First-principles data

Compound  Space group  System  Method  Frequency below which phonons contribute 50% of κ_L in 100 nm grains [cm-1]  Frequency below which phonons contribute 90% of κ_L in 100 nm grains [cm-1]
AgCr₄Se₈Sn  F4̄3m  temp. 300 K  r2SCAN  45  119
B20 OsSi  -  temp. 600 K  r2SCAN  83  174
Cr₂Mg₃O₁₂Si₃  Ia3̄d  temp. 300 K  r2SCAN+U  116  455
In2GeS  I-42d  at 600 K  r2SCAN+rVV10  43  106
MgMnSiO4  Pnma  at 600 K  r2SCAN+U  100  350
DyP5  P21/m  at 600 K  r2SCAN  66  166
CdSe  R3m  temp. 300 K  r2SCAN+rVV10  38  104
aragonite-type BNdO₃  -  temp. 600 K  r2SCAN  79  590
Al₂GaInO₆  C2/c  temp. 300 K  r2SCAN  90  343
Co₂O₈Te₃  C2/c  temp. 600 K  r2SCAN+U  48  325
CoInTeO6  P312  at 300 K  r2SCAN+U  106  261
AsBa₂BiCa₂O  I4mm  temp. 300 K  r2SCAN+rVV10  58  207
BaP₃  C2/m  temp. 600 K  r2SCAN+rVV10  49  110
LaN₃Ta  Cm  temp. 300 K  r2SCAN  79  319
B₃O₉Sr₃Y  R3̄  temp. 300 K  r2SCAN  46  227
Al₂CrO₅  C2/c  temp. 300 K  r2SCAN+U  152  368
GeIrO₆Sr  P3̄1c  temp. 600 K  r2SCAN  71  169
Ni₂O₄Zn  I4₁/a  temp. 600 K  r2SCAN+U  96  267
TlCuAsO4  C2/c  at 300 K  r2SCAN  67  333
BaO₆TeZr  P3̄1c  temp. 300 K  r2SCAN  64  253
Ba3Co3(TeO6)(PO4)2  P321  at 300 K  r2SCAN+U  41  229
InO₄Ru  P2/c  temp. 300 K  r2SCAN  97  236
CaTcO3  Pnma  at 300 K  r2SCAN  107  319
Ba₂O₅Sc₂  Pbam  temp. 300 K  r2SCAN  77  347